Relaxed structures from a DFT study of a regular Al-O bond near the interface of Al2O3 on In0.5Ga0.5As(110)

They can include metastable forms and reference structures, such as a clean host or a free molecule. Learned potentials proposed many of the starting structures, and made any amorphous part.

A reaction's end (Al60As54Ga30H6In24O90), relaxed in r2SCAN:
264
Lattice="11.849 0 0 0 12.4576 0 0.4713 -0.3127 30.4117" pbc="T T T"
As 1.666 4.138 0.122
As 1.634 8.244 0.169
As 7.354 8.268 0.18
As 1.644 -0.004 0.294
As 7.811 4.148 0.431
Ga 3.104 6.206 0.473
Ga 9.064 1.905 0.653
Ga 8.889 6.46 0.667
Ga 8.932 10.03 0.735
Ga 2.784 2.113 0.842
Ga 2.746 10.311 0.785
As 7.724 12.284 0.8
H 8.536 12.299 2.079
In 0.236 4.139 2.337
In 0.284 8.23 2.425
In 6.122 4.179 2.501
As 10.447 6.208 2.549
In 6.06 8.224 2.468
In 0.18 12.369 2.482
As 10.497 2.042 2.62
As 4.465 2.13 2.615
As 4.439 6.177 2.571
As 4.409 10.272 2.586
As 10.457 10.253 2.634
In 5.849 12.41 2.698
As 1.741 -0.046 4.61
Ga 9.018 2.033 4.643
As 1.704 4.131 4.562
As 7.68 4.12 4.614
Ga 9.054 6.198 4.629
As 1.751 8.232 4.607
As 7.651 8.253 4.575
As 7.621 -0.043 4.662
Ga 3.075 2.068 4.685
Ga 3.135 6.168 4.651
Ga 3.081 10.32 4.673
Ga 9.011 10.327 4.653
In 0.142 -0.034 6.687
As 4.461 2.046 6.743
As 10.384 2.032 6.71
In 0.132 4.111 6.663
In 6.083 4.11 6.709
As 4.477 6.176 6.716
As 10.386 6.186 6.712
In 6.076 8.25 6.68
In 0.13 8.261 6.667
As 4.484 10.335 6.697
As 10.388 10.347 6.701
In 6.063 -0.029 6.77
As 1.726 8.271 8.749
Ga 3.1 10.342 8.741
As 1.737 -0.034 8.769
As 7.67 -0.028 8.83
Ga 9.038 2.043 8.802
Ga 3.09 2.053 8.817
As 1.719 4.12 8.763
As 7.671 4.111 8.801
Ga 3.091 6.192 8.761
Ga 9.035 6.19 8.799
As 7.676 8.265 8.763
Ga 9.03 10.351 8.77
As 4.475 6.184 10.804
In 6.073 8.253 10.839
As 4.5 10.344 10.763
As 10.384 10.353 10.83
In 6.058 -0.011 10.906
In 11.995 -0.027 10.855
As 4.454 2.05 10.901
As 10.397 2.053 10.878
In 6.076 4.113 10.89
In 12.008 4.114 10.876
As 10.406 6.191 10.876
In 11.997 8.28 10.85
Ga 3.177 10.349 12.824
Ga 8.946 10.373 12.844
As 1.774 -0.064 12.918
Ga 3.129 6.192 12.861
As 1.781 8.281 12.899
As 7.644 8.253 12.937
As 7.637 0.024 12.99
Ga 3.128 2.029 13.013
Ga 9.021 2.064 12.955
As 1.777 4.115 12.95
As 7.645 4.142 13.002
Ga 9.04 6.207 12.955
As 4.665 10.455 14.778
In 11.872 -0.092 14.864
As 10.283 10.309 14.866
As 10.466 2.067 14.984
In 12.047 4.125 15.037
As 4.408 6.186 14.962
As 10.466 6.22 15.008
In 6.021 8.243 15.017
In 12.01 8.381 14.97
In 6.023 4.102 15.101
As 4.461 2.026 15.154
In 6.285 0.054 15.275
Ga 2.655 6.497 16.677
Ga 3.205 10.478 16.688
As 1.641 -0.048 16.907
Ga 8.912 10.283 16.92
Ga 2.799 2.08 17.026
As 7.911 3.827 16.979
Ga 8.973 6.023 16.966
As 1.605 8.65 17.095
As 7.56 8.079 17.161
Ga 9.613 1.764 17.32
As 1.492 4.317 17.32
As 7.808 -0.001 17.438
H 4.192 10.683 17.915
H 11.352 7.753 18.028
H 7.128 4.021 18.262
O 3.584 6.611 18.337
H 10.878 7.226 18.28
O 10.304 9.996 18.291
O 10.848 2.796 18.462
O 3.387 1.442 18.91
O 9.892 5.442 18.903
O 10.448 0.479 19.044
Al 11.313 4.415 19.12
O 4.954 4.043 19.159
Al 10.949 11.336 19.225
Al 2.091 0.127 19.283
Al 3.757 5.256 19.417
Al 3.823 7.82 19.591
Al 7.012 8.417 19.612
O 5.122 9.001 19.561
Al 9.719 9.071 19.712
O 8.026 9.844 19.685
O 0.763 11.173 19.725
O 8.736 7.629 19.881
Al 11.165 1.801 19.981
Al 4 2.661 20.013
O 6.25 11.539 20.074
O 3.169 11.244 20.227
O 1.098 1.337 20.288
O 2.741 4.057 20.25
Al 8.952 5.994 20.279
Al 4.829 10.592 20.306
O 5.921 2.273 20.428
Al 6.211 3.99 20.418
O 0.672 5.679 20.432
O 2.256 8.333 20.364
Al 1.846 10.083 20.526
O 7.298 5.371 20.563
O 4.468 6.475 20.552
O 11.259 8.526 20.68
Al 6.295 0.648 20.77
O 10.937 3.569 20.765
O 10.041 10.726 20.771
Al 8.075 11.166 20.77
Al 0.755 7.371 20.924
O 8.027 0.494 21.117
O 6.653 7.926 21.385
Al 1.625 4.585 21.514
Al 5.896 6.298 21.619
O 10.655 1.156 21.701
O 3.53 2.125 21.698
Al 1.841 1.757 21.818
O 5.401 4.469 21.935
O 9.791 5.902 21.894
Al 11.145 9.929 21.983
O 5.218 0.389 22.088
O 4.944 10.164 22.092
Al 8.995 1.373 22.241
O 1.158 9.95 22.154
Al 10.19 4.17 22.262
O 7.731 10.451 22.399
O 1.118 3.169 22.55
Al 6.417 9.232 22.545
O 8.725 3.108 22.616
O 2.586 5.415 22.736
O 0.534 7.058 22.73
O 1.4 0.469 22.981
Al 4.803 1.951 23.016
Al 10.592 7.127 23.02
Al 11.453 0.392 23.077
O 5.17 6.566 23.195
O 10.386 8.856 23.188
Al 4.732 11.577 23.238
O 11.007 11.215 23.31
Al 4.287 5.003 23.355
O 8.912 0.406 23.724
O 11.109 4.361 23.744
Al 1.937 9.645 23.716
O 2.861 8.16 23.831
O 6.429 1.938 23.905
Al 1.931 6.6 23.933
Al 7.929 11.351 23.954
Al 7.576 3.271 24.12
O 4.252 3.394 24.072
O 3.187 10.867 24.144
O 4.072 0.708 24.178
O 6.1 8.72 24.183
O 6.23 11.654 24.196
Al 0.446 2.968 24.329
O 11.16 1.529 24.387
Al 4.495 7.631 24.416
Al 2.328 0.542 24.509
O 10.099 6.691 24.643
Al 10.688 10.009 24.608
O 6.922 4.735 24.655
O 3.562 6.009 24.926
O 0.67 9.656 24.917
O 2.042 2.213 24.986
O 8.832 10.239 24.966
Al 9.479 1.244 25.243
Al 5.973 0.629 25.29
Al 11.208 5.313 25.285
O 8.802 2.889 25.359
O 0.877 6.379 25.409
Al 3.674 2.769 25.607
O 12.068 3.819 25.886
Al 6.527 8.499 25.901
O 7.696 0.437 25.974
Al 3.308 11.002 25.982
O 2.035 -0.228 26.058
O 7.497 7.001 26.077
O 4.794 8.164 26.138
Al 9.247 7.016 26.175
Al 6.832 5.295 26.285
O 4.915 11.455 26.319
O 5.007 1.79 26.356
O 10.748 10.304 26.378
Al 3.755 5.592 26.656
O 2.97 3.97 26.763
O 10.168 5.628 26.781
O 2.5 9.689 26.834
Al 0.632 9.932 26.774
Al 8.958 10.082 26.796
O 10.063 1.387 26.894
O 7.11 9.804 26.935
O 5.352 5.414 27.073
Al 8.964 3.033 27.161
Al 1.159 6.805 27.155
Al 1.302 3.653 27.288
O 9.427 8.356 27.3
O 2.877 6.944 27.448
O 7.714 4.296 27.486
Al 3.714 8.548 27.537
O 12.127 8.264 27.59
Al 7.904 0.324 27.74
Al 5.737 10.722 27.708
Al 1.744 0.298 27.843
O 0.927 1.952 27.834
O 0.717 5.261 27.966
O 0.479 11.437 27.969
O 9.055 11.447 27.992
Al 4.952 1.204 28.102
O 3.384 0.548 28.246
Al 11.068 1.833 28.25
O 6.265 -0.136 28.316
O 8.015 1.978 28.279
O 10.386 3.483 28.323
Al 10.832 5.189 28.368
O 4.712 9.573 28.5
Al 10.646 8.24 28.633
Al 10.706 11.464 28.796
Al 6.934 3.315 28.864
O 5.412 2.565 29.052
O 10.497 6.592 29.364
O 10.686 0.689 29.514
O 10.574 9.798 29.501
H 4.653 5.903 29.743

A reaction's end (Al60As54Ga30H6In24O90), relaxed in r2SCAN:
264
Lattice="11.849 0 0 0 12.4576 0 0.4713 -0.3127 30.4117" pbc="T T T"
As 1.671 4.141 0.121
As 1.637 8.247 0.168
As 7.358 8.269 0.179
As 1.648 -0.001 0.293
As 7.814 4.149 0.43
Ga 3.107 6.21 0.471
Ga 9.067 1.906 0.652
Ga 8.892 6.461 0.667
Ga 8.935 10.031 0.735
Ga 2.788 2.116 0.841
Ga 2.749 10.313 0.785
As 7.727 12.285 0.8
H 8.541 12.301 2.078
In 0.241 4.143 2.336
In 0.288 8.234 2.423
In 6.126 4.182 2.5
As 10.452 6.212 2.547
In 6.064 8.228 2.467
In 0.184 12.373 2.481
As 10.501 2.046 2.618
As 4.469 2.134 2.614
As 4.443 6.18 2.569
As 4.413 10.275 2.585
As 10.461 10.257 2.633
In 5.854 12.413 2.698
As 1.746 -0.042 4.609
Ga 9.024 2.037 4.641
As 1.709 4.136 4.56
As 7.685 4.124 4.612
Ga 3.14 6.172 4.649
Ga 9.059 6.202 4.628
As 1.756 8.236 4.606
As 7.656 8.258 4.574
As 7.626 -0.039 4.661
Ga 3.08 2.073 4.684
Ga 3.085 10.325 4.672
Ga 9.016 10.331 4.652
In 0.147 -0.029 6.686
As 10.389 2.037 6.709
As 4.466 2.052 6.742
In 0.137 4.116 6.661
In 6.089 4.115 6.708
As 4.482 6.181 6.715
As 10.392 6.191 6.711
In 0.136 8.266 6.667
In 6.082 8.255 6.679
As 4.489 10.34 6.696
As 10.393 10.352 6.7
In 6.068 -0.024 6.769
As 1.732 8.276 8.749
Ga 3.105 10.347 8.739
As 1.743 -0.029 8.767
As 7.675 -0.023 8.829
Ga 9.043 2.048 8.8
Ga 3.096 2.058 8.816
As 1.725 4.125 8.762
As 7.676 4.116 8.8
Ga 3.096 6.197 8.759
Ga 9.041 6.195 8.798
As 7.682 8.27 8.762
Ga 9.036 10.355 8.769
As 4.479 6.187 10.803
In 6.078 8.257 10.837
In 12.002 8.284 10.85
As 4.505 10.348 10.762
As 10.389 10.357 10.829
In 6.063 -0.007 10.904
In 12 -0.023 10.854
As 4.459 2.054 10.9
As 10.402 2.057 10.877
In 6.081 4.117 10.89
In 12.013 4.118 10.875
As 10.411 6.195 10.875
Ga 3.181 10.352 12.823
Ga 8.95 10.376 12.842
As 1.778 -0.061 12.916
As 1.781 4.117 12.949
Ga 3.133 6.196 12.86
As 1.784 8.285 12.9
As 7.647 8.255 12.936
As 7.642 0.027 12.989
Ga 3.132 2.031 13.012
Ga 9.025 2.067 12.954
As 7.65 4.146 13.002
Ga 9.045 6.21 12.954
As 4.669 10.457 14.777
In 11.874 -0.091 14.862
As 10.285 10.311 14.866
As 10.469 2.068 14.982
In 12.051 4.125 15.036
As 4.411 6.188 14.961
As 10.471 6.222 15.008
In 6.024 8.245 15.014
In 12.013 8.384 14.972
In 6.025 4.103 15.099
As 4.464 2.027 15.154
In 6.289 0.055 15.274
Ga 2.658 6.498 16.675
Ga 3.21 10.481 16.688
As 1.643 -0.046 16.906
Ga 8.914 10.282 16.92
Ga 2.801 2.081 17.025
As 7.913 3.827 16.978
Ga 8.975 6.023 16.964
As 1.61 8.653 17.095
As 7.563 8.078 17.159
Ga 9.615 1.766 17.318
As 1.494 4.318 17.32
As 7.81 0 17.437
H 4.198 10.69 17.914
H 11.373 7.75 18.041
H 7.136 4.021 18.265
O 3.584 6.61 18.338
H 10.893 7.223 18.285
O 10.306 9.993 18.29
O 10.85 2.795 18.46
O 3.389 1.441 18.908
O 9.892 5.439 18.902
O 10.449 0.477 19.044
Al 11.315 4.414 19.119
O 4.955 4.041 19.158
Al 10.951 11.334 19.223
Al 2.093 0.125 19.281
Al 3.758 5.255 19.417
Al 3.824 7.819 19.59
Al 7.013 8.416 19.61
O 5.122 9 19.56
Al 9.72 9.069 19.711
O 8.027 9.842 19.684
O 0.764 11.171 19.723
O 8.737 7.628 19.88
Al 11.167 1.799 19.98
Al 4.002 2.66 20.012
O 6.252 11.538 20.073
O 3.17 11.243 20.226
O 1.1 1.335 20.287
O 2.742 4.055 20.25
Al 8.953 5.993 20.277
Al 4.831 10.591 20.305
O 5.923 2.272 20.426
Al 6.212 3.989 20.416
O 0.672 5.677 20.43
O 2.256 8.331 20.363
Al 1.847 10.081 20.524
O 7.298 5.371 20.563
O 4.47 6.474 20.551
O 11.26 8.525 20.679
Al 6.297 0.647 20.769
O 10.939 3.567 20.764
O 10.042 10.723 20.769
Al 8.077 11.165 20.769
Al 0.755 7.369 20.923
O 8.028 0.493 21.117
O 6.654 7.925 21.384
Al 1.626 4.583 21.513
Al 5.898 6.297 21.618
O 10.657 1.154 21.701
O 3.531 2.123 21.697
Al 1.843 1.755 21.818
O 5.402 4.467 21.934
O 9.793 5.9 21.893
Al 11.146 9.927 21.982
O 5.22 0.388 22.087
O 4.946 10.163 22.091
Al 8.997 1.371 22.239
O 1.159 9.949 22.153
Al 10.192 4.168 22.261
O 7.733 10.45 22.398
O 1.12 3.167 22.549
Al 6.419 9.231 22.544
O 8.727 3.107 22.615
O 2.587 5.414 22.735
O 0.535 7.056 22.729
O 1.402 0.467 22.981
Al 4.805 1.95 23.015
Al 10.593 7.125 23.019
Al 11.454 0.391 23.076
O 5.172 6.564 23.194
O 10.388 8.854 23.187
Al 4.734 11.576 23.238
O 11.008 11.214 23.309
Al 4.288 5.001 23.354
O 8.914 0.404 23.723
O 11.111 4.359 23.744
Al 1.938 9.644 23.715
O 2.862 8.159 23.83
O 6.431 1.937 23.904
Al 1.932 6.598 23.932
Al 7.931 11.35 23.953
Al 7.579 3.27 24.119
O 4.253 3.393 24.071
O 3.188 10.866 24.143
O 4.074 0.707 24.177
O 6.101 8.719 24.182
O 6.232 11.653 24.195
Al 0.448 2.966 24.328
O 11.162 1.528 24.387
Al 4.496 7.63 24.415
Al 2.33 0.54 24.508
O 10.1 6.689 24.643
Al 10.689 10.008 24.607
O 6.924 4.734 24.653
O 3.563 6.008 24.925
O 0.672 9.655 24.916
O 2.044 2.211 24.985
O 8.834 10.238 24.966
Al 9.481 1.243 25.242
Al 5.976 0.629 25.288
Al 11.209 5.312 25.285
O 8.804 2.888 25.358
O 0.878 6.378 25.408
Al 3.675 2.768 25.606
O 12.07 3.818 25.885
Al 6.528 8.497 25.901
O 7.698 0.437 25.973
Al 3.31 11 25.981
O 2.036 -0.23 26.058
O 7.499 7 26.077
O 4.795 8.163 26.137
Al 9.249 7.014 26.174
Al 6.834 5.294 26.284
O 4.916 11.453 26.318
O 5.009 1.789 26.355
O 10.75 10.303 26.378
Al 3.757 5.591 26.655
O 2.972 3.968 26.762
O 10.17 5.626 26.78
O 2.501 9.687 26.833
Al 0.634 9.931 26.774
Al 8.959 10.081 26.795
O 10.065 1.386 26.893
O 7.112 9.802 26.934
O 5.354 5.412 27.071
Al 8.966 3.032 27.16
Al 1.161 6.803 27.154
Al 1.304 3.652 27.287
O 9.429 8.355 27.3
O 2.879 6.943 27.447
O 7.715 4.295 27.485
Al 3.715 8.547 27.536
O 12.128 8.263 27.589
Al 7.906 0.323 27.74
Al 5.738 10.72 27.707
Al 1.746 0.296 27.843
O 0.929 1.951 27.833
O 0.719 5.26 27.965
O 0.481 11.436 27.969
O 9.057 11.446 27.992
Al 4.954 1.203 28.101
O 3.386 0.547 28.244
Al 11.07 1.832 28.249
O 6.267 -0.137 28.315
O 8.017 1.977 28.279
O 10.388 3.482 28.322
Al 10.834 5.188 28.367
O 4.714 9.572 28.499
Al 10.648 8.239 28.632
Al 10.708 11.463 28.795
Al 6.936 3.315 28.863
O 5.413 2.564 29.051
O 10.5 6.592 29.363
O 10.688 0.689 29.513
O 10.576 9.797 29.5
H 4.656 5.908 29.74

A reaction's end (Al60As54Ga30H6In24O90), relaxed in r2SCAN:
264
Lattice="11.849 0 0 0 12.4576 0 0.4713 -0.3127 30.4117" pbc="T T T"
As 1.656 4.112 0.112
As 1.627 8.218 0.162
As 7.349 8.277 0.163
As 1.639 12.421 0.284
As 7.82 4.176 0.436
Ga 3.091 6.176 0.464
Ga 9.064 1.933 0.645
Ga 8.89 6.485 0.676
Ga 8.912 10.058 0.725
Ga 2.762 2.08 0.831
Ga 2.762 10.28 0.754
As 7.717 12.305 0.781
H 8.521 12.322 2.065
In 0.22 4.11 2.322
In 0.275 8.209 2.413
In 6.049 8.19 2.449
In 6.108 4.144 2.48
As 10.444 6.186 2.545
In 0.166 12.331 2.465
As 10.49 2.009 2.614
As 4.455 2.09 2.586
As 4.428 6.14 2.553
As 4.397 10.231 2.58
As 10.438 10.223 2.622
In 5.836 12.369 2.679
As 1.688 4.069 4.537
Ga 9.002 1.963 4.627
As 7.667 4.051 4.585
Ga 3.119 6.105 4.628
Ga 9.034 6.134 4.614
As 1.74 8.172 4.589
As 7.629 8.187 4.561
Ga 8.989 10.26 4.637
As 1.725 12.346 4.592
As 7.601 12.346 4.643
Ga 3.057 2.003 4.652
Ga 3.067 10.257 4.671
In 0.106 4.019 6.631
In 0.108 8.17 6.637
As 10.366 1.932 6.688
As 4.438 1.951 6.702
In 6.06 4.015 6.667
As 4.457 6.08 6.688
As 10.364 6.096 6.692
In 6.052 8.157 6.666
As 4.459 10.24 6.708
As 10.362 10.251 6.68
In 0.12 12.321 6.667
In 6.037 12.331 6.747
As 1.688 3.997 8.727
As 7.649 3.985 8.748
Ga 3.066 6.067 8.727
As 1.705 8.145 8.713
Ga 9 10.226 8.746
Ga 3.05 1.926 8.758
Ga 9.009 1.913 8.77
Ga 9.006 6.068 8.775
As 7.646 8.144 8.751
Ga 3.074 10.216 8.762
As 1.707 12.293 8.752
As 7.638 12.301 8.807
As 4.412 1.892 10.82
As 10.362 1.887 10.843
In 6.025 3.952 10.805
In 11.966 3.959 10.836
As 4.452 6.043 10.763
In 6.052 8.111 10.839
In 11.966 8.122 10.797
As 4.453 10.185 10.817
As 10.358 10.193 10.797
In 11.963 12.267 10.841
As 10.367 6.038 10.852
In 6.011 12.287 10.874
Ga 3.094 6.035 12.809
Ga 8.929 10.207 12.813
Ga 3.085 1.848 12.915
Ga 8.979 1.858 12.912
As 7.592 3.929 12.897
As 1.749 3.954 12.888
Ga 8.968 5.981 12.913
As 1.719 8.101 12.859
As 7.631 8.08 12.935
Ga 3.125 10.167 12.9
As 1.733 12.22 12.91
As 7.583 12.263 12.959
In 11.799 8.067 14.802
As 10.286 10.163 14.826
As 10.481 1.9 14.896
In 5.927 3.925 14.935
As 4.379 6.033 14.903
In 11.907 12.202 14.928
As 4.531 1.759 14.953
In 0.234 3.955 15.027
As 10.307 5.933 14.998
In 6.01 8.07 15.015
As 4.493 10.179 14.984
In 6.245 12.229 15.255
Ga 2.596 6.175 16.618
Ga 2.764 9.844 16.717
Ga 2.966 1.86 16.826
As 7.742 3.733 16.84
Ga 8.987 10.197 16.91
As 1.766 12.152 16.936
Ga 8.76 5.949 16.976
As 1.122 8.068 17.041
Ga 9.408 1.762 17.101
As 1.67 3.9 17.211
As 7.525 8.062 17.196
As 7.804 -0.126 17.397
H 6.95 3.728 18.124
O 3.552 6.669 18.241
H 3.519 9.452 18.166
O 10.389 9.964 18.313
O 10.589 2.731 18.359
H 11.92 5.491 18.701
O 3.466 1.472 18.885
Al 10.823 4.342 18.944
O 9.423 5.371 18.864
O 10.48 0.436 19.068
O 4.982 4.165 19.174
Al 11.044 11.332 19.212
Al 2.157 0.214 19.264
Al 3.861 8.053 19.337
Al 3.803 5.416 19.415
O 5.267 9.153 19.604
H 0.569 5.722 19.729
Al 7.054 8.537 19.657
O 8.088 9.948 19.696
Al 9.766 9.15 19.775
O 0.839 11.242 19.788
Al 11.149 1.811 19.899
O 8.779 7.729 19.924
Al 3.997 2.765 19.953
O 6.316 11.659 20.114
O 1.113 1.429 20.221
O 2.776 4.192 20.228
O 3.284 11.368 20.231
Al 8.862 6.1 20.346
O 2.362 8.516 20.349
O 4.5 6.701 20.447
Al 4.926 10.691 20.411
O 5.946 2.399 20.478
Al 6.177 4.119 20.484
Al 1.975 10.231 20.58
O 10.885 3.677 20.656
O 7.229 5.513 20.657
O 0.969 5.982 20.672
Al 6.335 0.771 20.803
O 11.3 8.595 20.76
O 10.095 10.789 20.792
Al 8.131 11.284 20.77
O 8.074 0.621 21.117
Al 0.934 7.686 21.125
O 6.713 8.05 21.443
Al 1.793 4.671 21.596
Al 5.838 6.473 21.604
O 10.695 1.285 21.689
O 3.526 2.228 21.657
Al 1.837 1.84 21.767
O 5.32 4.618 21.949
O 9.855 6.001 21.879
Al 11.177 10.023 22.016
O 5.24 0.495 22.103
Al 9.037 1.505 22.235
Al 10.261 4.268 22.227
O 1.216 9.968 22.177
O 4.995 10.274 22.177
O 7.772 10.582 22.421
O 1.134 3.262 22.511
O 8.772 3.24 22.614
Al 6.48 9.34 22.606
O 1.42 0.56 22.948
O 2.644 5.506 22.857
O 0.608 7.235 22.867
Al 4.801 2.07 22.987
Al 10.642 7.235 23.033
Al 11.473 0.496 23.064
O 5.174 6.717 23.204
O 10.402 8.961 23.227
O 11.062 11.313 23.327
Al 4.767 11.706 23.292
Al 4.36 5.123 23.444
O 8.958 0.528 23.715
O 11.171 4.464 23.726
Al 1.967 9.731 23.769
O 6.469 2.078 23.869
O 2.914 8.27 23.925
Al 1.993 6.703 24.034
Al 7.97 11.48 23.972
Al 7.622 3.41 24.11
O 4.274 3.483 24.084
O 4.092 0.83 24.171
O 6.155 8.832 24.246
O 3.175 11.006 24.158
O 6.273 11.804 24.233
Al 0.487 3.061 24.324
O 11.193 1.636 24.372
Al 2.351 0.601 24.491
Al 4.552 7.746 24.478
O 10.137 6.767 24.648
Al 10.714 10.115 24.637
O 6.881 4.829 24.669
O 2.061 2.284 24.964
O 3.65 6.11 25
O 0.694 9.758 24.951
O 8.864 10.375 24.995
Al 6.081 0.834 25.244
Al 9.524 1.37 25.235
Al 11.255 5.4 25.293
O 8.842 3.018 25.35
O 0.927 6.456 25.476
Al 3.687 2.829 25.6
O 12.106 3.902 25.887
O 7.756 0.582 25.963
Al 6.574 8.583 25.96
Al 3.303 11.08 26.015
O 2.052 -0.131 26.068
O 7.533 7.073 26.093
Al 9.285 7.085 26.184
O 4.848 8.246 26.204
O 5.047 1.865 26.344
Al 6.854 5.38 26.312
O 4.913 11.433 26.348
O 10.771 10.365 26.411
Al 3.803 5.657 26.724
O 3.002 4.033 26.77
O 10.212 5.702 26.788
Al 0.651 9.997 26.811
Al 8.987 10.163 26.822
O 10.108 1.503 26.882
O 2.515 9.755 26.868
O 7.151 9.882 26.992
O 5.398 5.48 27.149
Al 9.005 3.124 27.165
Al 1.2 6.877 27.222
Al 1.331 3.724 27.301
O 9.45 8.425 27.309
O 7.757 4.382 27.489
O 2.92 7.019 27.496
O 12.149 8.334 27.622
Al 3.746 8.631 27.584
Al 7.926 0.412 27.734
Al 5.748 10.783 27.744
O 0.948 2.024 27.835
Al 1.764 0.376 27.851
O 0.752 5.323 28
O 0.497 11.514 27.977
O 9.084 11.547 27.99
Al 4.98 1.279 28.092
O 3.406 0.637 28.249
O 6.289 -0.055 28.298
Al 11.094 1.914 28.262
O 8.047 2.062 28.271
O 10.414 3.563 28.342
Al 10.863 5.262 28.382
Al 10.66 8.304 28.649
O 4.734 9.642 28.578
Al 10.726 11.537 28.807
Al 6.959 3.395 28.856
O 5.438 2.645 29.027
O 10.515 6.657 29.377
O 10.701 0.764 29.516
O 10.574 9.867 29.502
H 4.631 5.877 29.727
